[PBEsol] BiZn₂SbO₆ in R3̄, no. 148: optical absorption threshold at 10 per micron = 2.953 eV, optical reflectivity at a wavelength of 589 nm = 18.74 %, real part of the complex refractive index at 589 nm = 2.527, optical extinction coefficient at a wavelength of 589 nm = 0.001, real part of the complex refractive index at 193 nm = 1.729, optical extinction coefficient at a wavelength of 193 nm = 1.191
[HSE06] LuSeO3F in P-1: optical absorption threshold at 10 per micron = 5.906 eV, optical reflectivity at a wavelength of 589 nm = 8.380 %, real part of the complex refractive index at 589 nm = 1.815, optical extinction coefficient at a wavelength of 589 nm = 0.000, real part of the complex refractive index at 193 nm = 2.232, optical extinction coefficient at a wavelength of 193 nm = 0.503